Computed values

[r²SCAN+rVV10] P adatom on Ru(0001): distance to the nearest Ru atom (at the easiest hop's saddle) = 2.24 Å, height above the clean surface's outermost atom (at the easiest hop's saddle) = 1.75 Å, Bader charge (at the easiest hop's saddle) = -0.17 e, magnitude of its Hirshfeld spin moment (at the easiest hop's saddle) = 0.00 μB
[PBEsol] single Co adatom on Cu(111) with 0.25 ML Ru substituted into the top layer (remark: the added element's arrangement is assumed): distance to the nearest Ru atom (at its lowest site) = 2.19 Å, height above the clean surface's outermost atom (at its lowest site) = 1.77 Å, Bader charge (at its lowest site) = 0.20 e, magnitude of its Hirshfeld spin moment (at its lowest site) = 2.10 μB